Simulation summary

BaCrS3 [Pnma]
functional: r2SCAN
dNN(Cr–S): 2.23 Å
dNN(Ba–S): 3.22 Å

Mg8Ir2Ag [C2/m]
functional: r2SCAN
dNN(Mg–Ir): 2.67 Å
dNN(Mg–Ag): 2.84 Å

LaScNi2Ge2 [P-3m1]
functional: r2SCAN
dNN(Ni–Ge): 2.44 Å
dNN(Sc–Ni): 2.72 Å
dNN(La–Ge): 3.20 Å

NaLi2TlCl6 [R3]
functional: r2SCAN
dNN(Li–Cl): 2.48 Å
dNN(Tl–Cl): 2.59 Å
dNN(Na–Cl): 2.71 Å

Zr6MoTe2 [P-62m]
functional: r2SCAN
dNN(Zr–Mo): 2.70 Å
dNN(Zr–Te): 3.01 Å

Cs2RbAu3Bi2 [R-3m]
functional: r²SCAN+rVV10
dNN(Au–Bi): 2.75 Å
minimum Cs–Cs interatomic distance: 3.62 Å
dNN(Rb–Au): 4.22 Å

Au5In2Al [Cm]
functional: r2SCAN
dNN(Au–Al): 2.54 Å
dNN(Au–In): 2.83 Å

MgFeTeO6 [P312]
functional: r²SCAN+U
dNN(Te–O): 1.93 Å
dNN(Fe–O): 1.94 Å
dNN(Mg–O): 2.16 Å

NbCoNi [Cmcm]
functional: r2SCAN
dNN(Co–Ni): 2.53 Å
dNN(Nb–Ni): 2.54 Å

BaRh2Bi2 [P2_1/m]
functional: r²SCAN+rVV10
dNN(Rh–Bi): 2.71 Å
dNN(Ba–Rh): 3.20 Å

K5V3Cl12 [P-62m]
functional: r²SCAN+U+rVV10
dNN(V–Cl): 2.44 Å
dNN(K–Cl): 3.05 Å

Mg2Sc3TiS8 [R-3m]
functional: r2SCAN
dNN(Mg–S): 2.42 Å
dNN(Ti–S): 2.52 Å
dNN(Sc–S): 2.57 Å

La2Ni2Zn [Cmmm]
functional: r2SCAN
minimum Ni–Ni interatomic distance: 2.48 Å
dNN(Ni–Zn): 2.72 Å
dNN(La–Ni): 2.93 Å

HfFe4Ir [F-43m]
functional: r2SCAN
minimum Fe–Fe interatomic distance: 2.42 Å
dNN(Fe–Ir): 2.84 Å
dNN(Hf–Fe): 2.85 Å

CaIrB [Cmce]
functional: r2SCAN
dNN(Ir–B): 2.03 Å
dNN(Ca–B): 3.03 Å

Zr4PtCu [Cmmm]
functional: r2SCAN
dNN(Zr–Cu): 2.87 Å
dNN(Zr–Pt): 2.87 Å

CuGa2Se4 [P-42m]
functional: r2SCAN
dNN(Cu–Se): 2.40 Å
dNN(Ga–Se): 2.42 Å

Ti8MnGe2 [Immm]
functional: r2SCAN
dNN(Ti–Mn): 2.34 Å
dNN(Ti–Ge): 2.76 Å
minimum Ti–Ti interatomic distance: 2.76 Å

TlSrF5 [C2/c]
functional: r2SCAN
dNN(Tl–F): 2.09 Å
dNN(Sr–F): 2.38 Å

C21H15BiO6 [R3]
functional: r²SCAN+rVV10
dNN(H–C): 1.08 Å
dNN(C–O): 1.25 Å
minimum C–C interatomic distance: 1.39 Å
dNN(Bi–O): 2.33 Å

Sc3Cu2Au [P4/mmm]
functional: r2SCAN
dNN(Sc–Cu): 2.82 Å
dNN(Sc–Au): 2.91 Å

ordered Sr0.25Ca0.75Ag2 [R3m]
functional: r2SCAN
minimum Ag–Ag interatomic distance: 2.86 Å
dNN(Ca–Ag): 3.31 Å
dNN(Sr–Ag): 3.38 Å

γ-indium sesquiselenide [P6_1]
functional: r²SCAN+rVV10
dNN(In–Se): 2.57 Å

Li2SrThCl8 [P2/m]
functional: r²SCAN+rVV10
dNN(Li–Cl): 2.38 Å
dNN(Th–Cl): 2.64 Å
dNN(Sr–Cl): 2.80 Å

Ce7FeBr12 [R-3]
functional: r²SCAN+rVV10
dNN(Ce–Fe): 2.73 Å
dNN(Ce–Br): 3.01 Å

LaRh4Bi12 [Im-3]
functional: r²SCAN+rVV10
dNN(Rh–Bi): 2.72 Å
dNN(La–Bi): 3.61 Å

C3H5NO2SZn [P2_12_12_1]
functional: r²SCAN+rVV10
dNN(N–H): 1.02 Å
dNN(H–C): 1.09 Å
dNN(C–O): 1.24 Å
dNN(C–S): 1.83 Å
dNN(Zn–O): 1.99 Å

Y4Ga2O9 [Pbcn]
functional: r2SCAN
dNN(Ga–O): 1.83 Å
dNN(Y–O): 2.23 Å

Nb3Rh4Pd [Pmma]
functional: r2SCAN
dNN(Nb–Rh): 2.71 Å
dNN(Rh–Pd): 2.73 Å

Na3TlBi2Se6 [C2/m]
functional: r²SCAN+rVV10
dNN(Tl–Se): 2.87 Å
dNN(Bi–Se): 2.94 Å
dNN(Na–Se): 2.98 Å

TlCu2F4 [C2/c]
functional: r²SCAN+U
dNN(Cu–F): 1.90 Å
dNN(Tl–F): 2.75 Å

Cs4NpO5 [I4]
functional: r²SCAN+rVV10
dNN(Np–O): 1.99 Å
dNN(Cs–O): 2.92 Å